Compound & Space group & System & Method & Remark & Maximum zone-center phonon frequency (no LO-TO splitting) [cm-1] \\
\hline
Mg2Al2S2Se3 & P-3m1 & -1.5% uniaxial strain along [1-100] & r2SCAN+D3(BJ) & without LO-TO splitting & 584 \\
rhombohedral In$_4$BAs$_5$ & R3m & - & DFT (r2SCAN) & without LO-TO splitting & 613 \\